Calculated properties

β-Si3N4(0001) with 6.0 NH2 and 6.0 NH per nm², Si atom (in C4H13N2Si; bonded to H and 2 N, and to N of the surface) of the adsorbed product of the step N-SiH2(NHtBu)* + NH2 → N-SiH(NH2)(NHtBu)* + H (earlier: SiH2(NHtBu)2 binds at N-H and loses NHtBu as tBuNH2), coverage 0.67 per nm² by PBEsol ΔSCF on r2SCAN+rVV10 geometries (remark: its lab check passed, but had no case like this; the product may have lower forms) → Si 2p3/2 binding energy (referenced to the vacuum level of the adsorbate-free surface, calibrated to one measured line) 105.02 eV, Si 2p3/2 relative binding energy (substrate line set to zero) 0.47 eV
α-cristobalite SiO2 (101) with a trimethylsiloxy grafting density of 2.4 nm⁻² and a surface OH density of 2.4 nm⁻², surface Si atom (bonded to O and 2 C, and to Si of the adsorbate; 1.4 Å below the adsorbate-free surface's top heavy atom) beside reacted SiH2 (turned into CH5Si (with CH3 from the slab, on Si)), adsorption density 0.61 nm⁻² by r2SCAN ΔSCF on r2SCAN+rVV10 geometries (remark: its lab check passed, but had no case like this; one of several forms of this termination; other products may be lower) → Si 2p3/2 binding energy (referenced to the vacuum level of the adsorbate-free surface, calibrated to one measured line) 105.47 eV, Si 2p3/2 relative binding energy (substrate line set to zero) -2.37 eV, Si 2p3/2 core-level shift excluding final-state screening, relative to the same line of the substrate -1.75 eV, screening component of the substrate-referenced silicon 2p3/2 binding-energy shift -0.62 eV
(2×1)-reconstructed Si(100) surface with each dimer atom capped by one F, surface Si atom (bonded to 3 Si, and to Ru of the adsorbate; 2.6 Å below the adsorbate-free surface's top heavy atom) beside reacted RuO4 (split into O2Ru (on Si) and 2 × O (on Si)), adsorption density 0.85 nm⁻² by r2SCAN ΔSCF on r2SCAN+rVV10 geometries (remark: its lab check passed, but had no case like this; other products may be lower) → Si 2p3/2 binding energy (referenced to the vacuum level of the adsorbate-free surface, calibrated to one measured line) 105.65 eV, Si 2p3/2 relative binding energy (substrate line set to zero) 0.11 eV, Si 2p3/2 core-level shift excluding final-state screening, relative to the same line of the substrate 0.10 eV, screening component of the substrate-referenced silicon 2p3/2 binding-energy shift 0.01 eV
Ru(0001), with a quarter layer of O in hcp hollows (2×2), Si atom (bonded to 4 I, and to O of the surface) of intact adsorbed SiI4, coverage 0.99 per nm² by RPBE ΔSCF on r2SCAN+rVV10 geometries (remark: its lab check passed, but had no case like this; at best metastable, as a reacted form is lower) → binding energy of the Si 2p3/2 photoemission line (zero at the Fermi level, calibrated using one measured line) 101.22 eV
HfO2(001) (monoclinic, clean surface), Si atom (bonded to 2 N and 2 C) of intact adsorbed SiMe2(NMe2)2, adsorption density 0.95 nm⁻² by HSE06 ΔSCF on r2SCAN+rVV10 geometries (remark: its lab check passed, but had no case like this; the surface is metastable, as it has a lower form; a bond of the surface opens) → Si 2p3/2 binding energy (referenced to the vacuum level of the adsorbate-free surface, calibrated to one measured line) 106.83 eV
clean NiSi(010) (Pnma setting, b the shortest axis), surface Si atom (bonded to 4 Ni and Si, and to Cl of the adsorbate; level with the adsorbate-free surface's top heavy atom; one of 2 alike) beside intact adsorbed InCl3, adsorption density 0.89 nm⁻² by PBEsol ΔSCF on r2SCAN+rVV10 geometries (remark: its lab check passed, but had no case like this; the thin slab distorts; the surface is metastable, as it has a lower form; partly dissociated, with a bond stretched by over 18%; at best metastable, as a reacted form is lower) → binding energy of the Si 2p3/2 photoemission line (zero at the Fermi level, calibrated using one measured line) 100.06 eV, Si 2p3/2 relative binding energy (substrate line set to zero) 0.29 eV
bare InP(110), Si atom (in Cl5Si2; bonded to 3 Cl and Si) of reacted Si2Cl6 (split into Cl5Si2 (on P) and Cl (on In)), coverage 0.68 per nm² by r2SCAN ΔSCF on r2SCAN+rVV10 geometries (remark: its lab check passed, but had no case like this; other products may be lower) → Si 2p3/2 binding energy (referenced to the vacuum level of the adsorbate-free surface, calibrated to one measured line) 107.92 eV
clean Mo(110) surface, Si atom (bonded to 3 O and C) of intact adsorbed SiPh(OMe)3, adsorption density 0.65 nm⁻² by PBEsol ΔSCF on r2SCAN+rVV10 geometries (remark: its lab check passed, but had no case like this) → binding energy of the Si 2p3/2 photoemission line (zero at the Fermi level, calibrated using one measured line) 102.32 eV
bare CoSi2(111), ending in a Si-Co-Si trilayer, surface Si atom (bonded to 3 Co and 2 Si, and to N of the adsorbate; 0.1 Å above the adsorbate-free surface's top heavy atom; one of 3 alike) beside intact adsorbed HfCp(NMe2)3, coverage 0.91 per nm² by r2SCAN ΔSCF on r2SCAN+rVV10 geometries (remark: its lab check passed, but had no case like this; partly dissociated, with a bond stretched by over 18%) → binding energy of the Si 2p3/2 photoemission line (zero at the Fermi level, calibrated using one measured line) 99.39 eV, Si 2p3/2 relative binding energy (substrate line set to zero) 0.00 eV, Si 2p3/2 core-level shift excluding final-state screening, relative to the same line of the substrate -0.08 eV, screening component of the substrate-referenced silicon 2p3/2 binding-energy shift 0.08 eV
bare, unpassivated (001) surface of the C54 polymorph of TiSi2, surface Si atom (bonded to 4 Ti and 2 Si, and to S of the adsorbate; level with the adsorbate-free surface's top heavy atom) beside intact adsorbed COS, adsorption density 0.64 nm⁻² by RPBE ΔSCF on r2SCAN+rVV10 geometries (remark: its lab check passed, but had no case like this; the thin slab distorts; the surface is metastable, as it has a lower form; partly dissociated, with a bond stretched by over 18%) → binding energy of the Si 2p3/2 photoemission line (zero at the Fermi level, calibrated using one measured line) 99.85 eV, Si 2p3/2 relative binding energy (substrate line set to zero) 0.77 eV
clean p(2×2)-reconstructed Si0.5Ge0.5(100) surface with asymmetric dimers, surface Si atom (bonded to Si and 2 Ge, and to Cl of the adsorbate; 0.6 Å below the adsorbate-free surface's top heavy atom) beside intact adsorbed AlCl3, adsorption density 0.82 nm⁻² by HSE06 ΔSCF on r2SCAN+rVV10 geometries (remark: its lab check passed, but had no case like this; one random arrangement of the alloy) → Si 2p3/2 binding energy (referenced to the vacuum level of the adsorbate-free surface, calibrated to one measured line) 104.97 eV, Si 2p3/2 relative binding energy (substrate line set to zero) 0.75 eV
ZrO2(-111) (monoclinic, clean surface), Si atom (bonded to 3 H and Si) of intact adsorbed Si2H6, adsorption density 0.75 nm⁻² by HSE06 ΔSCF on r2SCAN+rVV10 geometries (remark: its lab check passed, but had no case like this; at best metastable, as a reacted form is lower) → Si 2p3/2 binding energy (referenced to the vacuum level of the adsorbate-free surface, calibrated to one measured line) 104.74 eV
bare Ge(100) in the p(2×2) buckled-dimer reconstruction, Si atom (bonded to H and 3 C) of intact adsorbed SiHMe3, adsorption density 0.78 nm⁻² by PBEsol ΔSCF on r2SCAN+rVV10 geometries (remark: its lab check passed, but had no case like this) → Si 2p3/2 binding energy (referenced to the vacuum level of the adsorbate-free surface, calibrated to one measured line) 105.48 eV